Simulation summary

Na2CsAsSe4 (I-42m, no. 121)
functional: GGA-PBEsol
ρ: 3.774 g cm⁻³
mean nearest-neighbor separation: 2.639 Å
a: 7.535 Å
length of lattice vector c: 8.831 Å
⟨d_NN⟩ (As site, 4-fold coordination): 2.334 Å

ordered ZnSe0.125Te0.875 (Pmm2, no. 25)
functional: r²SCAN
ρ: 5.588 g cm⁻³
mean nearest-neighbor separation: 2.597 Å
a: 4.286 Å
unit-cell edge length b: 8.578 Å
length of lattice vector c: 12.09 Å
⟨d_NN⟩ (Zn site, 4-fold coordination): 2.623 Å

NbHf2YO8 (I-4m2, no. 119)
functional: HSE
ρ: 6.888 g cm⁻³
mean nearest-neighbor separation: 1.963 Å
a: 6.835 Å
length of lattice vector c: 6.882 Å
⟨d_NN⟩ (Y site, 4-fold coordination): 2.094 Å

Cu2Ir (Cmcm)
functional: GGA-PBEsol
ρ: 14.22 g cm⁻³
mean nearest-neighbor separation: 2.551 Å
a: 2.551 Å
length of lattice vector c: 4.321 Å
⟨d_NN⟩ (Cu site, 12-fold coordination): 2.600 Å

C11H20P2O3 (P1, no. 1)
functional: rVV10
ρ: 1.272 g cm⁻³
mean nearest-neighbor separation: 1.159 Å
a: 5.912 Å
unit-cell edge length b: 7.808 Å
length of lattice vector c: 7.894 Å

Sn2Co4Fe3 (P-3m1, no. 164)
functional: GGA-PBEsol
ρ: 9.346 g cm⁻³
mean nearest-neighbor separation: 2.513 Å
a: 4.129 Å
length of lattice vector c: 7.711 Å
⟨d_NN⟩ (Sn site, 8-fold coordination): 2.553 Å

Sc2Pt8Bi (P4/mmm)
functional: r²SCAN
ρ: 16.27 g cm⁻³
mean nearest-neighbor separation: 2.805 Å
a: 3.993 Å
length of lattice vector c: 11.90 Å
⟨d_NN⟩ (Bi site, 8-fold coordination): 2.821 Å

Ca3Mn2CoRu3As6 (F222)
functional: GGA-PBEsol
ρ: 6.753 g cm⁻³
mean nearest-neighbor separation: 2.527 Å
a: 5.688 Å
unit-cell edge length b: 10.52 Å
length of lattice vector c: 17.13 Å
average first-shell bond length around the As site: 2.433 Å

CrNbN2 (Cm)
functional: GGA-PBEsol
ρ: 7.505 g cm⁻³
mean nearest-neighbor separation: 2.087 Å
a: 5.004 Å
unit-cell edge length b: 2.953 Å
length of lattice vector c: 5.424 Å
β (conventional cell): 107.3 degrees

MoPd6Au2 (C2/m)
functional: GGA-PBEsol
ρ: 13.83 g cm⁻³
mean nearest-neighbor separation: 2.715 Å
a: 8.766 Å
unit-cell edge length b: 3.945 Å
length of lattice vector c: 8.264 Å
β (conventional cell): 108.6 degrees

CuMnZr2 (I4/mmm, no. 139)
functional: r²SCAN
ρ: 7.527 g cm⁻³
mean nearest-neighbor separation: 2.783 Å

CoInSb (F-43m, no. 216)
functional: r²SCAN
ρ: 8.440 g cm⁻³
mean nearest-neighbor separation: 2.663 Å
a: 6.150 Å
⟨d_NN⟩ (Co site, 8-fold coordination): 2.663 Å

NiCo2Fe (P2/m, no. 10)
functional: GGA-PBEsol
ρ: 9.120 g cm⁻³
mean nearest-neighbor separation: 2.461 Å
a: 4.261 Å
unit-cell edge length b: 2.464 Å
length of lattice vector c: 4.273 Å
β (conventional cell): 109.4 degrees

MgCdSe2 (Amm2)
functional: HSE
ρ: 4.195 g cm⁻³
mean nearest-neighbor separation: 2.596 Å
a: 4.433 Å
unit-cell edge length b: 8.919 Å
length of lattice vector c: 11.80 Å
⟨d_NN⟩ (Se site, 4-fold coordination): 2.641 Å

In6NiCo (P4/mmm, no. 123)
functional: GGA-PBEsol
ρ: 8.376 g cm⁻³
mean nearest-neighbor separation: 2.783 Å
a: 3.058 Å
length of lattice vector c: 17.10 Å
⟨d_NN⟩ (In site, 14-fold coordination): 3.258 Å

SrPtCu4 (P-6m2)
functional: r²SCAN
ρ: 9.118 g cm⁻³
mean nearest-neighbor separation: 2.618 Å
a: 5.245 Å
length of lattice vector c: 4.104 Å
⟨d_NN⟩ (Pt site, 6-fold coordination): 2.576 Å